| Crystal | Symmetry | System | measured | Functional | Remark | Result |
|---|---|---|---|---|---|---|
| ordered Rb$_{0.5}$K$_{0.5}$AlF$_4$ | Cmmm | neutral fluorine self-interstitial (F$_\text{i}$), 24-atom supercell | - | DFT (PBE) | - | net μ$_{spin}$ per cell 1 μB; maximum spin magnetic moment on a single atom 0.599 μB |
| CoCu | P6$_3$/mmc | - | - | DFT (PBE) | without LO-TO splitting | highest phonon wavenumber at q = 0 (without LO–TO splitting) 270 cm^-1 |
| ZrAs | Fm-3m | neutral zirconium-site vacancy (V$_\text{Zr}$), 32-atom supercell, Zr-rich conditions | - | MACE-MPA-0 (machine-learned potential) | - | formation energy E$_f$ 1.36 eV |
| ordered Ta$_{0.5}$Nb$_{0.5}$P | Pc | - | - | DFT (PBEsol) | - | ΔE$_f$ -1.06 eV atom⁻¹ |
| Y$_2$Sc$_2$InN$_5$ | I4mm | (110) slab, slab thickness = 9.4 Å | - | DFT (PBE) | doubtful: it includes the strain energy of another functional's geometry | surface formation energy 0.88 J/m² |
| W2SSe3 | P3m1 | neutral Se vacancy (site 1 of 3), 24-atom cell | - | rVV10 | - | calculated maximum gap around the Fermi energy 0.591 eV; calculated highest occupied to lowest unoccupied eigenvalue gap 0.591 eV |
| zinc-blende AlAs | - | - | band gap = 2.16 eV (approximate) | WC | - | calculated energy gap 1.35 eV |
| ordered Si$_{0.5}$Ge$_{0.25}$Sn$_{0.25}$ | P3m1 | (11-20) slab, H-passivated thin film, t = 6.1 Å | - | DFT (r2SCAN) | - | γ (relative to bulk and molecular H$_2$) 0.199 J/m² |
| Ir2Pb2O7 | Fd-3m | neutral O vacancy (4-fold site), 44-atom cell, from the pure elements | - | DFT (LDA) | doubtful: it includes the strain energy of another functional's geometry | formation energy E$_f$ 1.00 eV |
| W$_3$Se$_5$S | - | antimony incorporated on the selenium sublattice (Sb$_\text{Se}$) (site 2 of 3) in a sheet, 1 in every 20 substituted | - | DFT (PBEsol) | doubtful | electron work function 5.05 eV |
| Ni3In2Bi2 | C2/m | (001) surface, 5.1 Å film | - | DFT (PBE) | - | DOS within ~0.2 eV of E$_F$ 0.785 states/eV per atom |
| ordered ZnSn$_{0.5}$Ge$_{0.5}$N$_2$ | Pc | - | - | DFT (r2SCAN) | - | electron band mass 0.14 m_e |
| GaAlNAs | P3m1 | (11-20) slab, slab thickness = 7.0 Å | - | DFT (PBEsol) | - | conduction band minimum below the vacuum level 3.99 eV |
| Ag4Br3Cl | Pm-3m | neutral Cl vacancy, 32-atom cell, from the pure elements | - | DFT (PBE) | - | formation energy E$_f$ 2.50 eV |
| C49 TiSi$_2$ | - | - | - | DFT (LDA) | - | DOS within ~0.4 eV of E$_F$ 0.299 states/eV per atom |
| ordered Sc$_{0.8}$Al$_{0.2}$N | Immm | oxygen incorporated on the nitrogen sublattice (O$_\text{N}$) (site 2 of 3), 10% O doping | - | DFT (r2SCAN) | - | length of lattice vector a 3.108 angstrom; cell parameter along the b axis 4.443 angstrom; unit-cell edge length c 15.60 angstrom; average of the 6 shortest interatomic distances from the doping site 2.259 angstrom; atomic volume change ΔΩ/Ω$_0$ -0.343 % |
| ordered Sr$_{0.5}$Ca$_{0.5}$O | P-6m2 | - | - | rigid-ion Morse (force field) | - | V/N 15.3 A^3/atom |
| BaPtSb | P-6m2 | (11-20) slab, slab thickness = 6.8 Å | - | DFT (PBEsol) | - | electron work function 3.44 eV |
| rock-salt YS | Fm-3m | (001) surface, 16.4 Å film | bulk YS (Fm-3m): band gap = 0 eV (a metal, no gap) | DFT (r2SCAN) | - | calculated energy gap 0.00 eV |
| PtCu3 | Pm-3m | (111) surface, 6.5 Å film | - | DFT (r2SCAN) | - | electron work function 5.14 eV |
| ordered Cd$_{0.5}$Zn$_{0.5}$Se$_{0.5}$Te$_{0.5}$ | R3m | (11-20) slab, slab thickness = 12.7 Å | - | PBE+D4 | - | conduction band minimum below the vacuum level 3.95 eV |
| MgWO$_4$ | I4$_1$/amd | - | MgWO4 (wolframite, P2/c): band gap = 4.06 eV (direct, optical absorption) | PBE0@PBE | - | calculated energy gap 6.88 eV |
| Cd3Hg3Se2STe3 | Cm | - | - | DFT (PBEsol) | - | bulk modulus B$_0$ 46 GPa |
| TaW$_2$MoSi$_8$ | P2/m | neutral interstitial boron atom (B$_\text{i}$), 24-atom supercell | - | DFT (r2SCAN) | - | DOS within ~0.4 eV of E$_F$ 0.160 states/eV per atom |